{"formula": "Ca3AsClBr2", "sg": "P4/mmm", "case": "neutral Cl-on-As antisite, 28-atom cell", "xc": "r²SCAN", "average nearest-neighbor outward relaxation at the defect site [angstrom]": 0.133, "maximum host-atom displacement [angstrom]": 0.162}
{"formula": "SrMgPd5P2", "sg": "P4/mmm, no. 123", "case": "neutral antisite Mg on the P sublattice, 36 atoms per supercell", "xc": "r²SCAN", "density of states within about 0.4 eV of the Fermi energy [states/eV per atom]": 0.334}
{"formula": "Zr2Sn (101) surface", "sg": "I4/mcm, no. 140", "case": "4.4 Å thick film", "xc": "HISS", "density of states within about 0.2 eV of the Fermi energy [states/eV per atom]": 0.606}
{"formula": "Fe6Pt3PdNi2", "sg": "P4/mmm, no. 123", "case": "Cr atom occupying a Fe lattice site (site 1 of 3), 4.17% Cr doping", "xc": "r²SCAN", "density of states within about 0.4 eV of the Fermi energy [states/eV per atom]": 0.690, "spin polarization near EF [%]": -51.80, "net spin magnetization integrated over the cell [μB]": 86.31, "largest atomic spin magnetic moment [μB]": 3.272}
{"formula": "Pb2SO4F2", "sg": "C2/c", "case": "(001) surface, 16.4 Å film", "xc": "HSE", "EA [eV]": 1.5}
{"formula": "PdIn", "sg": "C2/m", "case": "(100) surface, 6.6 Å film", "xc": "HISS", "WF [eV]": 4.3}
{"formula": "TaWMo", "case": "(100) surface slab, roughly 13 Å in thickness, outermost Mo sites occupied by Nb", "xc": "HSE", "density of states within about 0.2 eV of the Fermi energy [states/eV per atom]": 0.550}
{"formula": "AlB2-type ZrB2", "case": "Na atom occupying a Zr lattice site, 5.56% Na doping", "xc": "GGA-PBEsol", "density of states within about 0.4 eV of the Fermi energy [states/eV per atom]": 0.115}
{"formula": "TiMnO4", "sg": "P21/c, no. 14", "xc": "HSE", "calculated maximum gap around the Fermi energy [eV]": 2.183, "calculated E_gap (HOMO-LUMO) [eV]": 2.183, "largest atomic spin magnetic moment [μB]": 2.691}
{"formula": "HfZrIr2W2", "sg": "Imm2, no. 44", "xc": "r²SCAN", "average distance between Ir and its 6 nearest neighbours [angstrom]": 2.674}
{"formula": "YPdAs2", "sg": "P4/nmm, no. 129", "xc": "GGA-PBEsol", "remark": "without LO-TO splitting", "highest phonon wavenumber at q = 0 (without LO–TO splitting) [cm-1]": 200}
{"formula": "Ti6Mo2Al3Co", "sg": "Cmmm, no. 65", "xc": "r²SCAN", "average distance between Co and its 8 nearest neighbours [angstrom]": 2.666}